orthorhombic NaLiCa2AsP (Pmm2, no. 25), superlattice period 1 + 1
functional: PET-OMat-S (machine-learned potential)
V/N: 25.4 Å³/atom

L12 VPd3, +2.4% (111) biaxial strain
functional: PBEsol+DMFT
remark: not the ground state
largest long-lived d-shell local moment in the paramagnetic state: 1.859 μB
largest instantaneous d-electron local moment: 2.514 μB
quasiparticle mass renormalization: 2.754

3R-copper aluminum oxide, uniaxial [0001] strain of +2%
functional: PBEsol+DMFT
largest long-lived d-shell local moment in the paramagnetic state: 0.005 μB
largest instantaneous d-electron local moment: 0.353 μB

In5AlN6 (P31m)
functional: r2SCAN meta-GGA
remark: without LO-TO splitting
highest-frequency Γ mode without LO–TO splitting: 668 cm-1

monoclinic Rh10SnPb (C2/m, no. 12), uniaxial [100] strain of -1%
functional: r2SCAN meta-GGA
V/N: 14.8 Å³/atom

Co5Ge (P2/m)
functional: r2SCAN meta-GGA
computed Eg: 0.00 eV

orthorhombic CsBi2F7 (Cmmm, no. 65)
functional: PET-MAD-S 1.6 (machine-learned potential)
V/N: 19.7 Å³/atom

cubic CrMn2Ru (Fm-3m, no. 225)
functional: DFT (PBEsol)
remark: doubtful
lowest zone-center optical phonon frequency (negative if imaginary): 176.8 cm-1